We ran r²SCAN+rVV10 on K8SnP4 [Fd-3m] and found that its average net Bader charge per K atom is 0.73 e, its average net Bader charge per Sn atom is 0.76 e and its average net Bader charge per P atom is -1.64 e.

When C20H26MnN4O12S2 [P-1] is calculated with r²SCAN+rVV10, the average net Bader charge per N atom is -1.37 e, the average net Bader charge per H atom is 0.32 e, the average net Bader charge per Mn atom is 1.58 e, the average net Bader charge per C atom is 0.20 e, the average net Bader charge per O atom is -1.37 e and the average net Bader charge per S atom is 4.06 e.

When CsGaSn2F8 [P-1] is calculated with DFT (r2SCAN), the average net Bader charge per Cs atom is 0.93 e, the average net Bader charge per Ga atom is 2.21 e, the average net Bader charge per Sn atom is 1.58 e and the average net Bader charge per F atom is -0.79 e.

We ran DFT (r2SCAN) on CoPd3 [R-3m] and found that its average net Bader charge per Co atom is 0.41 e and its average net Bader charge per Pd atom is -0.14 e.

When Te3Se [Im-3m] is calculated with r²SCAN+rVV10, the average net Bader charge per Te atom is 0.10 e and the average net Bader charge per Se atom is -0.31 e.

We ran DFT (r2SCAN) on UCm2N4 [Pbam] and found that its average net Bader charge per U atom is 2.51 e, its mean net Bader charge per curium atom is 1.84 e and its average net Bader charge per N atom is -1.55 e.

When Y2RhAuC [P4/mmm] is calculated with DFT (r2SCAN), the average net Bader charge per Y atom is 1.80 e, the average net Bader charge per Rh atom is -0.54 e, the average net Bader charge per Au atom is -1.58 e and the average net Bader charge per C atom is -1.49 e.

We ran r²SCAN+rVV10 on B18H16S2 [P21/c] and found that its average net Bader charge per B atom is 0.65 e, its average net Bader charge per H atom is -0.59 e and its average net Bader charge per S atom is -1.12 e.

We ran DFT (r2SCAN) on Li2AuGa [F-43m] and found that its average net Bader charge per Li atom is 0.85 e, its average net Bader charge per Au atom is -1.62 e and its average net Bader charge per Ga atom is -0.09 e.

We ran DFT (r2SCAN) on Y4Co3Ge8 [Pmm2] and found that its average net Bader charge per Y atom is 1.69 e, its average net Bader charge per Co atom is -0.57 e and its average net Bader charge per Ge atom is -0.63 e.

When kappa-Zr9Mo4P is calculated with DFT (r2SCAN), the average net Bader charge per Zr atom is 0.83 e, the average net Bader charge per Mo atom is -1.34 e and the average net Bader charge per P atom is -2.11 e.

We ran r²SCAN+U on Ni3Fe2V(PO4)6 [R3] and found that its average net Bader charge per Ni atom is 1.50 e, its average net Bader charge per Fe atom is 2.05 e, its average net Bader charge per V atom is 2.43 e, its average net Bader charge per P atom is 3.89 e and its average net Bader charge per O atom is -1.43 e.

We ran r²SCAN+U+rVV10 on Na2Co2(C2O4)3·2H2O [P21/c] and found that its average net Bader charge per Na atom is 0.90 e, its average net Bader charge per Co atom is 1.47 e, its average net Bader charge per H atom is 0.65 e, its average net Bader charge per C atom is 1.74 e and its average net Bader charge per O atom is -1.27 e.

When Ca2MgPt3Al4 [P-4m2] is calculated with DFT (r2SCAN), the average net Bader charge per Ca atom is 1.41 e, the average net Bader charge per Mg atom is 1.49 e, the average net Bader charge per Pt atom is -3.19 e and the average net Bader charge per Al atom is 1.32 e.

When KSbTe2S6 [R3] is calculated with r²SCAN+rVV10, the average net Bader charge per K atom is 0.85 e, the average net Bader charge per Sb atom is 1.32 e, the average net Bader charge per Te atom is 1.24 e and the average net Bader charge per S atom is -0.78 e.

We ran DFT (r2SCAN) on Pd12CuAu3 [P4/mmm] and found that its average net Bader charge per Pd atom is 0.01 e, its average net Bader charge per Cu atom is 0.31 e and its average net Bader charge per Au atom is -0.16 e.

We ran r²SCAN+rVV10 on RaSrI4 [R-3m] and found that its average net Bader charge per Ra atom is 1.56 e, its average net Bader charge per Sr atom is 1.60 e and its average net Bader charge per I atom is -0.79 e.

When Y3Pd2Ga4 [C2/m] is calculated with DFT (r2SCAN), the average net Bader charge per Y atom is 1.64 e, the average net Bader charge per Pd atom is -1.28 e and the average net Bader charge per Ga atom is -0.59 e.

When Ra2US4 [Pbam] is calculated with r²SCAN+rVV10, the average net Bader charge per Ra atom is 1.51 e, the average net Bader charge per U atom is 2.15 e and the average net Bader charge per S atom is -1.29 e.

When BaZnSiS4 [Fdd2] is calculated with r²SCAN+rVV10, the average net Bader charge per Ba atom is 1.54 e, the average net Bader charge per Zn atom is 0.96 e, the average net Bader charge per Si atom is 2.70 e and the average net Bader charge per S atom is -1.30 e.

We ran r²SCAN+rVV10 on CsSb2S4 [P-1] and found that its average net Bader charge per Cs atom is 0.82 e, its average net Bader charge per Sb atom is 1.22 e and its average net Bader charge per S atom is -0.81 e.

When Y2NiSi3 [P6/mmm] is calculated with DFT (r2SCAN), the average net Bader charge per Y atom is 1.69 e, the average net Bader charge per Ni atom is -1.04 e and the average net Bader charge per Si atom is -0.78 e.

When Sc2Ni3Ga [P63/mmc] is calculated with DFT (r2SCAN), the average net Bader charge per Sc atom is 1.50 e, the average net Bader charge per Ni atom is -0.85 e and the average net Bader charge per Ga atom is -0.44 e.

When CoPd5Cu6 [Immm] is calculated with DFT (r2SCAN), the average net Bader charge per Co atom is 0.33 e, the average net Bader charge per Pd atom is -0.30 e and the average net Bader charge per Cu atom is 0.19 e.

When CaMg2Zn3 [P63/mmc] is calculated with DFT (r2SCAN), the average net Bader charge per Ca atom is 1.31 e, the average net Bader charge per Mg atom is 1.40 e and the average net Bader charge per Zn atom is -1.37 e.

When HgBiSb [P21/m] is calculated with r²SCAN+rVV10, the average net Bader charge per Hg atom is -0.11 e, the average net Bader charge per Bi atom is 0.12 e and the average net Bader charge per Sb atom is -0.01 e.

When LaAuOSe [P21] is calculated with r²SCAN+rVV10, the average net Bader charge per La atom is 2.05 e, the average net Bader charge per Au atom is -0.05 e, the average net Bader charge per O atom is -1.35 e and the average net Bader charge per Se atom is -0.65 e.

We ran DFT (r2SCAN) on YIrAl4 [Cmcm] and found that its average net Bader charge per Y atom is 1.59 e, its average net Bader charge per Ir atom is -4.64 e and its average net Bader charge per Al atom is 0.76 e.

We ran r²SCAN+rVV10 on Te17Se12 [P1] and found that its average net Bader charge per Te atom is 0.23 e and its average net Bader charge per Se atom is -0.32 e.

We ran DFT (r2SCAN) on CuAu7Al2 [I4/mmm] and found that its average net Bader charge per Cu atom is 0.42 e, its average net Bader charge per Au atom is -0.66 e and its average net Bader charge per Al atom is 2.08 e.

When ZrPdPt4 [Cmcm] is calculated with DFT (r2SCAN), the average net Bader charge per Zr atom is 1.94 e, the average net Bader charge per Pd atom is -0.12 e and the average net Bader charge per Pt atom is -0.46 e.

When Cr2AlC (chromium aluminum carbide) [R3m] is calculated with DFT (r2SCAN), the average net Bader charge per Cr atom is 0.58 e, the average net Bader charge per Al atom is 0.37 e and the average net Bader charge per C atom is -1.53 e.